DFT results

At the B3LYP level, szomolnokite (FeSO4·H2O) shows a C33 of 62.6 GPa, a C44 of 23.3 GPa and a C66 of 32.5 GPa. At the rVV10 level, spinel ZnCr2O4 shows a C33 of 250 GPa, a C44 of 73.1 GPa and a C66 of 73.1 GPa.